## AlB2-type ZrB2, uniaxial [11-20] strain of +3.6%, laterally clamped
PET-OMat-S (machine-learned potential) results
energy relative to the unstrained cell: 20.01 meV/atom
uniaxial stress, positive in tension: 16.65 GPa

## HfSSe [P3m1], uniaxial [0001] strain of -4.5%, laterally clamped
rev-vdW-DF2 results
energy relative to the unstrained cell: 8.431 meV/atom
uniaxial stress, positive in tension: -2.913 GPa

## TaTi [Cmmm], (001) in-plane biaxial strain of +3%
EAM (force field) results
energy relative to the unstrained cell: 23.62 meV/atom
mean in-plane stress, positive in tension: 6.686 GPa

## B20 CoSi, (001) in-plane biaxial strain of -2%
PBEsol results
energy relative to the unstrained cell: 12.55 meV/atom
mean in-plane stress, positive in tension: -9.686 GPa

## Hg2Pb2SeTe3 [Cm], +1.2% strain applied along the [010] axis
PBE results
energy relative to the unstrained cell: 0.473 meV/atom
uniaxial stress, positive in tension: 0.358 GPa

## MgEu2O3 [Immm], (010) in-plane biaxial strain of -2.4%
MACE-MPA-0 (machine-learned potential) results
energy relative to the unstrained cell: 12.64 meV/atom
mean in-plane stress, positive in tension: -6.363 GPa

## NiCo2Si6 [I4/mmm], (110) in-plane biaxial strain of +0.8%
PET-OMAD-S (machine-learned potential) results
energy relative to the unstrained cell: 1.270 meV/atom
mean in-plane stress, positive in tension: 2.041 GPa

## CoAsP [P2_1], -3.6% biaxial (001) strain at constant perpendicular cell length
PET-OMat-S (machine-learned potential) results
energy relative to the unstrained cell: 49.53 meV/atom
mean in-plane stress, positive in tension: -16.68 GPa

## ZrHfSrBaO6 [F-43m], (001) in-plane biaxial strain of -1%
r²SCAN results
energy relative to the unstrained cell: 3.762 meV/atom
mean in-plane stress, positive in tension: -4.118 GPa

## NbTaAlYO8 [P2], -1% strain applied along the [010] axis
SevenNet-0 (machine-learned potential) results
energy relative to the unstrained cell: 0.474 meV/atom
uniaxial stress, positive in tension: -1.262 GPa

## chalcopyrite AgInSe2 [I-42d], -1% biaxial strain in the (001) plane
PET-OMat-S (machine-learned potential) results
energy relative to the unstrained cell: 0.683 meV/atom
mean in-plane stress, positive in tension: -0.374 GPa

## orthorhombic WP, (001) in-plane biaxial strain of +1.5%
PET-OMAD-S (machine-learned potential) results
energy relative to the unstrained cell: 5.318 meV/atom
mean in-plane stress, positive in tension: 4.110 GPa

## V3Ga3N8 [P-6], +1.6% strain applied along the [11-20] axis
MACE-MPA-0 (machine-learned potential) results
energy relative to the unstrained cell: 0.563 meV/atom
uniaxial stress, positive in tension: 0.791 GPa

## rutile MgF2, -4.5% strain applied along the [100] axis
SevenNet-0 (machine-learned potential) results
energy relative to the unstrained cell: 5.782 meV/atom
uniaxial stress, positive in tension: -3.510 GPa

## PdSr2O3 [Immm], +1.5% biaxial (100) strain at constant perpendicular cell length
PBE results
energy relative to the unstrained cell: 5.980 meV/atom
mean in-plane stress, positive in tension: 4.193 GPa

## MoWLa2N6 [Pmm2], uniaxial [010] strain of +2.4%, laterally clamped
PBE results
energy relative to the unstrained cell: 6.223 meV/atom
uniaxial stress, positive in tension: 6.110 GPa